Crystal & Case & Theory & Zero-point energy [eV] \\
\hline
gaseous TiCl3(StBu) & name: (tert-butanethiolato)trichlorotitanium & ωB97X-D3(BJ) & 3.524 \\
gaseous Ta(NtBu)Br2⁺ & singlet, cation of: dibromo(tert-butylimido)tantalum & ωB97X-D3(BJ) & 3.522 \\